DFT results

crystal & functional & remark & binding energy [meV/Å²] & spacing [Å] & interface dipole [eV] \\
\hline
bilayer with BiTeCl on top of WSi$_{2}$N$_{4}$ & r2SCAN+rVV10 & unreliable, as it has next to no gap & 13.7 & 3.22 & 0.0621 \\